Computed values

| Formula | Symmetry | Case | Method | E_g (r2SCAN starting point of G0W0) [eV] |
|---|---|---|---|---|
| Be1 S5 Zn4 | I-4m2 | - | derived from DFT (r²SCAN) | 3.15 |
| Cu1 K1 S4 Y2 | Cmcm | - | derived from DFT (r²SCAN) | 1.19 |
| monoclinic CuMnO2 | - | - | DFT (r²SCAN) | 0.84 |
| calcite-type iron borate | R-3c | start: r²SCAN | DFT (r²SCAN) | 1.75 |
| Nb2 O15 Sr4 Ti3 | R-3m | - | derived from DFT (r²SCAN) | 2.17 |
| Ni2Mn3O8 | C2/m | start: r²SCAN | DFT (r²SCAN) | 1.46 |
| Hf3 N2 O3 | Cmcm | - | derived from DFT (r²SCAN) | 3.74 |
| As3 Li5 Ti1 | C2/c | - | derived from DFT (r²SCAN) | 0.79 |
| Ag2HgSiSe4 | I-4 | - | derived from DFT (r²SCAN) | 0.70 |
| Zn2As2O7 | C2/c | - | derived from DFT (r²SCAN) | 2.88 |